Compound & Symmetry & Theory & Bulk modulus K [GPa] & measured \\
\hline
lead ruthenium iridium oxide Pb2RuIrO7 & Imma & DFT-r2SCAN & 167 & - \\
actinium ruthenium oxide AcRuO3 & Pnma & r2SCAN+U & 172 & - \\
calcium bismuth oxide CaBi2O6 & P321 & DFT-r2SCAN & 109 & - \\
yttrium germanide YGe3 & Cmcm & DFT-r2SCAN & 81 & - \\
G-phase Zr6Pd16Si7 & - & DFT-r2SCAN & 180 & - \\
lithium lanthanum bismuth oxide LiLaBi4O12 & P21/m & r2SCAN+rVV10 & 74 & - \\
calcium ruthenium germanide CaRu2Ge2 & I4/mmm & DFT-r2SCAN & 113 & - \\
B3AsP2 & P3m1 & r2SCAN+rVV10 & 162 & - \\
ZrBS & Cmcm & r2SCAN+rVV10 & 72 & - \\
Zr-Ni-Ir compound ZrNiIr & P63/mmc & DFT-r2SCAN & 221 & - \\
sodium bismuth iron oxide NaBi2FeO6 & R3 & r2SCAN+U+rVV10 & 112 & - \\
V3O5 (trivanadium pentoxide) & P-1 & r2SCAN+U & 211 & V3O5 (P2/c): bulk modulus 269 GPa (single crystal, isothermal, linear PV fit, diamond anvil cell XRD) \\